Calculated properties

orthorhombic Al2Ca3Si2 (Immm), (010) face, 4.5 Å slab | LDA | density of states within about 0.2 eV of the Fermi level: 0.984 states/eV per atom
orthorhombic Mo4TaW3 (Immm) | PBEsol | density of states within about 0.2 eV of the Fermi level: 0.495 states/eV per atom
Mg6MnGa2 (P-62m), (10-10) surface, 20.8 Å film | r2SCAN (remark: not the ground state) | density of states within about 0.2 eV of the Fermi level: 0.479 states/eV per atom | spin polarisation near the Fermi level: -23.37 % | largest spin moment on one atom: 4.195 μB
monoclinic Co2Fe8Si (C2/m), (100) face, 13.7 Å slab | LDA | density of states within about 0.2 eV of the Fermi level: 0.975 states/eV per atom | spin polarisation near the Fermi level: -32.70 % | largest spin moment on one atom: 2.709 μB